compound	symmetry	method	electric field gradient Vzz at Pt [×10²¹ V/m²]	(Vxx − Vyy)/Vzz at the Pt site
PtIr₃La₂Si₄	P4̄m2, no. 115	r2SCAN	-0.30	0.00